First-principles data

With r2SCAN, we obtain for Sc<sub>2</sub>AsSe in R-3m a ΔH<sub>f</sub> of -1.76 eV/atom.
With r2SCAN, we obtain for GaAgGe<sub>2</sub>Se<sub>6</sub> in Cc a B<sub>0</sub> of 24 GPa.
Calculations on CrO<sub>2</sub> (chromium dioxide) in Pnma with r2SCAN yield a ΔH<sub>f</sub> of -2.11 eV/atom. In the lab, CrO2 (P42/mnm) shows a formation enthalpy of -590 kJ/mol (298 K).
Calculations on Ag2HgGeS4 in Pc with HSE06 yield a calculated smallest valence-to-conduction band separation at the same k-point of 1.53 eV and a calculated band gap in the presence of spin-orbit coupling of 1.52 eV.
With r2SCAN, with independent particles, we obtain for AlFe<sub>8</sub>Mg<sub>3</sub> in P3m1 an extinction coefficient κ of the film at a wavelength of 365 nm of 2.71 and a film refractive index at 365 nm of 1.72.
With r2SCAN+D4 with independent particles and HSE06's gap, where absorption reaches 1 per μm, we obtain for Sb<sub>3</sub>AsTe<sub>6</sub> in Cm an E(α = 1 μm⁻¹) of 0.62 eV.
Calculations on Bi<sub>3</sub>AsTe<sub>6</sub> in R3m with r2SCAN yield a ΔH<sub>f</sub> of -0.18 eV/atom.
With Boltzmann equation in r2SCAN+rVV10, we obtain for GaHf<sub>2</sub>C in P6<sub>3</sub>/mmc (temperature: 300) (remark: without scattering by electrons; metallic, and in good metals electrons carry most of the heat; the lattice part leaves out scattering by electrons, so may be too high) an average lattice thermal conductivity at 300 K (r2SCAN+rVV10) of 9.01 W/mK, a lattice thermal conductivity along the least conductive direction at 300 K (BTE, r2SCAN) of 6.96 W/mK and a κ<sub>ph</sub> anisotropy ratio (max/min, 300 K, r2SCAN-BTE) of 1.44.
With HSE06, we obtain for ZnErRbSe<sub>3</sub> in Cmcm a κ<sub>ph</sub> at 300 K along the most thermally conductive direction, from the BTE at the HSE06 level of 1.86 W/mK.
Calculations on RuTa<sub>8</sub> in I4/mmm with r2SCAN+rVV10 yield a B<sub>0</sub> of 221 GPa.
Calculations on W<sub>2</sub>Ta<sub>3</sub> in I4/mmm with r2SCAN+rVV10 yield a shear elastic modulus of 68 GPa and a tensile modulus of 186 GPa. In experiments on Ta0.6W0.4 (alloy, Im-3m), the Young's modulus is 290 GPa (polycrystal, powder metallurgy, read from smoothed curve).
Calculations on double perovskite barium zinc tungstate with the Bethe-Salpeter equation (on r2SCAN's bands) yield a S<sub>1</sub> exciton binding energy (BSE) of 1.037 eV, an energy of the first bright exciton relative to the lowest singlet exciton of 406 meV, a splitting between the lowest singlet and the first non-dark singlet of 406 meV, a total oscillator strength per unit volume of the lowest-energy bright exciton of 2.13 per nm³, a polarization-maximized oscillator strength of the lowest bright excitonic transition of 2.1 per nm³ and an exciton singlet–triplet splitting of 367.2 meV.